Computed values

CrVCl4 (C2/c) (element: V) was studied in r2SCAN+U+V (U and V by linear response), where its largest atomic magnetic moment from r²SCAN+U+V equals 3.50 Bohr magnetons. K$_{3}$TaMn$_{2}$P$_{4}$ (Cm, monoclinic) (element: Mn) was studied in r2SCAN+U+V (U and V by linear response), where its largest atomic magnetic moment from r²SCAN+U+V equals 4.38 Bohr magnetons.